Simulation summary

- Al7Cu24Sb in Imm2: r2SCAN meta-GGA incompressibility 147 GPa
- AlAuO5Y2 in P31m: r2SCAN meta-GGA incompressibility 142 GPa
- pyrochlore Lu2V2O7 in Fd-3m: r2SCAN meta-GGA incompressibility 219 GPa
- NNaS2Zr2 in P-3m1: r2SCAN meta-GGA incompressibility 102 GPa